DFT results

[r²SCAN] ordered CaHf0.5Zr0.5P2 (#10): lowest optical phonon at the zone centre (negative if imaginary) = 88.60 cm⁻¹
[PBEsol] ZrInSi2 (#123): volume = 18 Å³/atom